Computed values

When In$_5$P$_4$Sb [R3m, No. 160] is calculated with r²SCAN, the average volume per atom is 27.5 Å³/atom.